Calculated properties

1. orthorhombic Si<sub>2</sub>CN<sub>4</sub> in Aea2, no. 41, compare: mixture: PBEsol against the same mixture energy in PBEsol above the mixture of its competing phases 86 meV per atom